cobalt monoaluminide (space group #221), (110)[001] shear superimposed on a constant hydrostatic tensile stress of 2 GPa, other stress components relaxed, stress and strain relative to the hydrostatic state | DFT (r2SCAN) (remark: run without spin, though a magnetic state lies lower at the highest stress) | shortest Co-Al distance (among the unstrained crystal's neighbours, at the highest stress): 2.31 Å | longest Co-Al distance (among the unstrained crystal's neighbours, at the highest stress): 2.91 Å | shortest Co-Co distance (among the unstrained crystal's neighbours, at the highest stress): 2.79 Å | longest Co-Co distance (among the unstrained crystal's neighbours, at the highest stress): 2.98 Å | shortest Al-Al distance (among the unstrained crystal's neighbours, at the highest stress): 2.79 Å | longest Al-Al distance (among the unstrained crystal's neighbours, at the highest stress): 2.98 Å